compound	space group	method	bulk modulus [GPa]
ZrTa2Pd3Zn6	Imm2	PET-MAD-S 1.6 (machine-learned potential)	145